{"formula": "ScYO3", "sg": "Pnma", "case": "substitutional Nb impurity at the Y site (Nb_{Y}), 25% Nb-doped", "xc": "PBEsol", "net spin magnetization integrated over the cell [μ_B]": 2}
{"formula": "TiAl4GeO10", "sg": "Amm2", "case": "substitutional Si impurity at the Al site (Si_{Al}) (site 2 of 2), 8.33% Si-doped", "xc": "r²SCAN+rVV10", "net spin magnetization integrated over the cell [μ_B]": 1, "maximum local spin moment [μ_B]": 0.426}
{"formula": "In4P3Sb", "sg": "R3m", "case": "neutral Sb vacancy, 32-atom cell", "xc": "HSE06", "remark": "doubtful", "net spin magnetization integrated over the cell [μ_B]": 0.500, "maximum local spin moment [μ_B]": 0.048}
{"formula": "CsTaP2O8", "sg": "C2/m", "case": "neutral Cs vacancy, 48-atom cell", "xc": "r²SCAN+D3(BJ)-ATM", "remark": "doubtful", "net spin magnetization integrated over the cell [μ_B]": 1}
{"formula": "CaWO4", "sg": "C2/c", "case": "Nb substituting for W, 1 in 4", "xc": "PBEsol+U", "net spin magnetization integrated over the cell [μ_B]": 1, "maximum local spin moment [μ_B]": 0.143}
{"formula": "WSrO4", "sg": "C2/c", "case": "substitutional Ga impurity at the W site (Ga_{W}), 1 in every 4 substituted", "xc": "r²SCAN+rVV10", "net spin magnetization integrated over the cell [μ_B]": 3, "maximum local spin moment [μ_B]": 0.732}
{"formula": "Pt6MnY", "sg": "P4/mmm", "case": "substitutional Zn impurity at the Pt site (Zn_{Pt}) (next to 4 Mn and 8 Pt), 1 in every 24 substituted", "xc": "r²SCAN+rVV10", "remark": "doubtful", "net spin magnetization integrated over the cell [μ_B]": 18.43}
{"formula": "Cr2Ag2SbS6", "sg": "C2/m", "case": "V substituting for Cr, 1 in 6", "xc": "r2SCAN", "net spin magnetization integrated over the cell [μ_B]": 14, "maximum local spin moment [μ_B]": 2.764}
{"formula": "Hg3Cd3S5Te", "sg": "P3m1", "case": "substitutional Al impurity at the Hg site (Al_{Hg}) (site 3 of 3), 1 in every 9 substituted", "xc": "LDA", "remark": "doubtful", "net spin magnetization integrated over the cell [μ_B]": 0.000, "maximum local spin moment [μ_B]": 0.000}
{"formula": "TiCaGe2O7", "sg": "C2", "case": "substitutional N impurity at the O site (N_{O}) (site 2 of 4), 1 in every 21 substituted", "xc": "r²SCAN+D3(BJ)-ATM", "net spin magnetization integrated over the cell [μ_B]": 1, "maximum local spin moment [μ_B]": 0.659}
{"formula": "stannite SnCdCu2Se4", "case": "substitutional Nb impurity at the Cu site (Nb_{Cu}), 1 in every 8 substituted", "xc": "r2SCAN", "remark": "doubtful: the moment doesn't fit the electron count, so bands are partly filled on this k-mesh", "net spin magnetization integrated over the cell [μ_B]": 1.099, "maximum local spin moment [μ_B]": 0.845}
{"formula": "Al11Co", "sg": "P-3m1", "case": "neutral antisite Al on the Co sublattice (Al_{Co}), 48 atoms/cell", "xc": "HSE12s", "remark": "doubtful", "net spin magnetization integrated over the cell [μ_B]": 4.136}